First-principles data

amorphous-phase InGaZnO4, O atom (bonded to 2 In, 1 Ga and 1 Zn; 2.40 Å from the defect) at an O vacancy (charge +2; the missing O was bonded to 2 In, 1 Ga and 1 Zn; nearest metals Ga at 2.2 Å, Zn at 2.4 Å, In at 2.4 Å, In at 3.0 Å and Zn at 3.4 Å); HSE06 on r2SCAN geometries (remark: such values missed their lab check; a learned potential made the glass); oxygen-17 quadrupolar coupling C_Q: 4.68 MHz
rutile TiO2 supercell (8 formula units) containing 1 oxygen vacancy and 2 Sc substituting for Ti, (101) film with in-plane lattice fixed to SnO2, most favorable arrangement found, P1 symmetry, in the ideal rutile frame, one domain, fixed-cell response at 0 K; r2SCAN+rVV10 with PBEsol's Born charges and ε∞ (remark: this method missed its lab check; undoped rutile TiO2 comes out much too soft); minimum eigenvalue of the total (electronic + ionic) dielectric tensor: 17.3; intermediate principal value of the static permittivity tensor: 39.8; maximum static dielectric eigenvalue ε_max: 96.2
reaction Al(CH3CH(CH2)CH3)2(Me-amd)* → Al(CH3CH(CH2)CH3)2* + Me-amd* on Al-terminated RuAl(100), Me-amd: N,N'-dimethylacetamidinate; r2SCAN+rVV10//rev-vdW-DF2 (remark: the same calculation in rev-vdW-DF2 missed its lab check; no saddle was found on the path); proposed-path barrier height above the adsorbed initial state: 0.42 eV; E_max(proposed path) − E(gas-phase reactant): -1.52 eV
bare C54-phase TiSi2(001), reaction Hf(NMe2)4 → C8H23HfN4* + H* (by C-H scission; Hf(NMe2)4 = tetrakis(dimethylamido)hafnium) at a full inhibitor layer of pyridine (bound by pyridine → C5H4N* + H*; 3.8 per nm²), in-plane cell area 1.57 nm²; r2SCAN+rVV10 (remark: the slab has a lower form); interatomic distance between the reacting carbon and hydrogen atoms at the transition state: 2.14 Å; interatomic distance between the reacting hydrogen and titanium atoms at the transition state: 1.84 Å; interatomic distance between the reacting carbon and silicon atoms at the transition state: 5.65 Å
H_i defect in amorphous In-Zn oxide, cation ratio In:Zn = 2:1, averaged over sites, Fermi level at E_C, chemical potential from ½H2; r²SCAN (remark: a learned potential made the glass; not checked against measurements); formation energy at charge +1: -1.38 eV
amorphous SiO2 with 4.1 OH/nm², band of the Si-O stretch of O bonded to Hf and Si (one mode per cell) at the reacting site before the step O-H* + O-Hf(NEtMe)3* → (O)2Hf(NEtMe)2* + HNEtMe (earlier: Hf(NEtMe)4 binds at O-H and loses NEtMe as HNEtMe), 1.5 nm² per periodic cell; GGA-PBEsol (remark: one small patch, and a learned potential made the glass); average length of the bonds undergoing the stretching vibration: 1.626 Å
polar orthorhombic (Pca21) ZrO2 with Y on 12.5% of the cation sites and compensating vacancies on 3.12% of the O sites, with the dopants filling adjacent cation planes in turn, normal to the polar phase's b axis, stress-free, Zr28Y4O62 cell, single domain, axis 1 the long one and 3 along the polarization as counted from fluorite; GGA-PBEsol (remark: not checked against measurements; the polar phase is strongly distorted); piezoelectric coefficient d31: 1.3 pm/V; piezoelectric coefficient d32: -2.8 pm/V; piezoelectric coefficient d15: 1.2 pm/V; piezoelectric coefficient d24: 14.7 pm/V
H-passivated Ge(001)-(2×1), reaction PH3(g) + H* → PH2* + H2(g) (exchange with a surface group; the two bonds swap partners) at a surface Ge atom, in-plane supercell area 2.56 nm²; ωB97M-V//r2SCAN+rVV10 (remark: not checked against measurements); adsorption energy before reaction (negative if bound): -0.30 eV; E(separated products) − E(separated reactants): -0.25 eV; product-complex energy relative to the separated reactants (products adsorbed, not yet desorbed): -0.29 eV; desorption energy of the gaseous product: 0.04 eV
surface reaction MoOF4* + Zn* ⟶ MoOF3* + ZnF* on the Mo(110) slab; r2SCAN+rVV10//rev-vdW-DF2 (remark: the same calculation in rev-vdW-DF2 missed its lab check; only an estimate, as no saddle converged; further bonds break past the saddle); E_a relative to separately adsorbed reactants: 0.34 eV
wurtzite GaN co-doped with Zn (8.33% of cation sites) and Sn (8.33% of cation sites), fully relaxed, single Ga40Zn4Sn4N48 SQS; HSE (remark: this method missed its lab check); calculated energy gap (counting any defect levels): 2.32 eV
aluminium arsenide, Zn_Al defect, -1 charge state, excluding phonon scattering by free carriers; HSE06 (partly with r2SCAN force constants) + T-matrix and Boltzmann transport (remark: the same calculation in r2SCAN missed its lab check on dopants that give free carriers; the defect's scattering is probably a little low); n_defect for a 10% reduction in κ_L at 300 K: 6e+18 cm^-3; n_defect for a 50% reduction in κ_L at 300 K: 9.4e+19 cm^-3
the second intermediate in the aqueous cleavage of the Ti-N bond of Ti(OH)3-NHTi(OH)3 (a cluster model of the oxidised surface of a nitride of Ti) by NH2OH (by its O), 3 further explicit waters, etchant at 1 mol/L, a path on which the metal first binds the new group; at this point: with the bond whole and a new group other than water on the metal; ωB97M-V/SMD//B3LYP-D4; Wiberg bond index of the Ti–N bond to the leaving group: 0.44; IAO charge on the central Ti atom: 1.38 e; IAO charge q(N) of the leaving atom: -0.96 e